crystal & space group & case & theory & remark & result \\
\hline
GaAs & F$\bar{4}$3m & Au_Ga at the As core of the 30° Shockley partial dislocation, Burgers vector 1/6⟨112⟩, line along ⟨110⟩, glide plane (111), core structure: glide set, with its core atoms paired along the line, one defect per 16.0 Å of line & HSE06 on r²SCAN geometries & the same calculation in r2SCAN missed its lab check in Si & binding energy to the dislocation (positive if they attract, charge 0) 1.34 eV \\
InP & F$\bar{4}$3m & S_P at the In core of the 30° Shockley partial dislocation, Burgers vector 1/6⟨112⟩, line along ⟨110⟩, glide plane (111), core structure: glide set, with its core atoms paired along the line, one defect per 16.7 Å of line & DFT-r2SCAN & this method missed its lab check in Si; includes the potential of a charged line, which depends on the cell & binding energy to the dislocation (positive if they attract, Fermi level 0.56 eV above the valence band) 0.37 eV; binding energy to the dislocation (positive if they attract, Fermi level 1.01 eV above the valence band) 0.37 eV \\